First-principles data

DD-r2SCAN predicts that the N_O–Ti_Hf center in orthorhombic HfO2 in Pca2_1 (lowest-energy structure taken separately for each charge) (remark: its two charges lie on unlike sites or axes; not checked against measurements) has an E(1−/1+) - E_VBM of 2.45 eV, a dε(+1/-1)/dP, referenced to the VBM of 0 meV/GPa and a d[EC − ε(+1/-1)]/dP of 11 meV/GPa.

DD-RSH-CAM gives S_N in alpha-Si3N4 (6c Wyckoff site, 3 Si neighbors, mean distance 1.73 Å) (remark: a charge may not be stable; the carriers may be the host's own; this method missed its lab check) an E(4−/3−) - E_VBM of 7.06 eV and an E_CBM - E(4−/3−) of 0.19 eV.

PBEsol on r2SCAN geometries gives interstitial Ga in amorphous AlN (averaged over the lowest-energy site in each cell) (remark: not checked against measurements; a learned potential made the glass; charge or spin leaves the guest in some cells) an E(0/1+) - E_VBM of 1.99 eV.

Experiment gives AlN (wurtzite, P63mc) a defect level above the valence band of 740 meV (film, for Zn, acceptor, photoluminescence). HSE gives Zn_Al in AlN (net spin moment: 1 μB for charge 0, 0 μB for charge -1) an E(1−/0) - E_VBM of 0.89 eV and an E_CBM - E(1−/0) of 4.70 eV.